{"formula": "sapphire (aluminum oxide)", "case": "Y-Ca pair (Y_Al–Ca_Al), charge 0, spin 1/2, about C1 symmetry, nucleus: O with 3 Al at 1.87 to 1.98 Å and 1 Ca at 2.47 Å, with the most spin", "xc": "HSE06 hybrid DFT", "oxygen-17 hyperfine interaction tensor eigenvalue closest to zero [MHz]": 50.4, "principal component of A(¹⁷O) with the second-largest magnitude [MHz]": 50.7, "¹⁷O principal hyperfine coupling constant (largest in magnitude) [MHz]": -249, "core contribution to the ¹⁷O Fermi contact term [MHz]": 84.4}
{"formula": "monoclinic zirconium dioxide", "sg": "P21/c", "case": "O-Si pair (O_i–Si_Zr), charge -1, spin 1/2, about C1 symmetry, nucleus: O with 1 Si at 1.63 Å and 1 Zr at 2.26 Å, part of the defect and with the most spin", "xc": "HSE06 hybrid DFT", "remark": "this charge is never the stable one", "oxygen-17 hyperfine interaction tensor eigenvalue closest to zero [MHz]": -13.0, "principal component of A(¹⁷O) with the second-largest magnitude [MHz]": -15.2, "¹⁷O principal hyperfine coupling constant (largest in magnitude) [MHz]": -252, "core contribution to the ¹⁷O Fermi contact term [MHz]": 67.1}